{"formula": "ScLa", "sg": "P4/nmm, #129", "xc": "mBEEF", "remark": "doubtful", "⟨v_F⟩ [10⁵ m/s]": 2.150}
{"formula": "KSrSb", "sg": "P6_3/mmc, #194", "xc": "PET-OMAD-S (machine-learned potential)", "G_H [GPa]": 17.22, "modulus of elasticity (Hill average) [GPa]": 42.31, "single-crystal elastic constant C11 [GPa]": 51.15, "single-crystal elastic constant C12 [GPa]": 21.49, "single-crystal elastic constant C13 [GPa]": 11.90, "single-crystal elastic constant C33 [GPa]": 43.62}
{"formula": "α-Ga2O3", "sg": "R-3c", "case": "+3% biaxial strain in the (10-10) plane", "xc": "HSE06", "calculated direct gap E_g,dir [eV]": 4.215, "expt.": "unstrained Ga2O3 (corundum, R-3c): smallest direct gap 5.32 eV"}
{"formula": "ZnIn4Sb4S", "sg": "R3m, #160", "xc": "r²SCAN", "remark": "without LO-TO splitting", "highest-frequency Γ mode without LO–TO splitting [1/cm]": 299}
{"formula": "Al2AsPSe8", "sg": "P1", "case": "on the lattice of Sc2AsPSe8", "xc": "rVV10", "remark": "without LO-TO splitting", "highest-frequency Γ mode without LO–TO splitting [1/cm]": 389}
{"formula": "MgSc2Te4", "sg": "R-3m", "xc": "BEEF-vdW", "K_0 [GPa]": 18}
{"formula": "Cd3HgS4", "sg": "Amm2", "xc": "r²SCAN", "volume per atom [Å3/atom]": 25.5}
{"formula": "PtCl3I", "sg": "C2/m, #12", "case": "(001) in-plane biaxial strain of +2.4%, no out-of-plane cell relaxation", "xc": "HSE06+D3(BJ)", "calculated direct gap E_g,dir [eV]": 1.339}
{"formula": "SrMg2As2", "sg": "P-3m1, #164", "xc": "LAK", "calculated direct gap E_g,dir [eV]": 2.702}
{"formula": "rock-salt scandium(III) nitride", "sg": "Fm-3m, #225", "case": "(110) biaxial strain, ε = +1.5%", "xc": "PBEsol", "DOS within ~0.2 eV of E_F [states/eV per atom]": 0.028, "strain energy E_s [meV atom⁻¹]": 7.474, "mean biaxial stress (tension positive) [GPa]": 7.006}
{"formula": "cubic potassium metatantalate", "xc": "HSE06", "a-axis lattice constant [Å]": 3.986, "theoretical density [g/cm3]": 7.027, "mean nearest-neighbour distance [Å]": 2.158, "expt.": "a = 3.989 Å (perovskite, cubic or pseudocubic cell), density 7.013 g/cm³ (perovskite type, X-ray cell volume)"}
{"formula": "TaPd2", "sg": "Immm, #71", "xc": "OFR2", "DOS within ~0.2 eV of E_F [states/eV per atom]": 0.582, "⟨v_F⟩ [10⁵ m/s]": 5.275}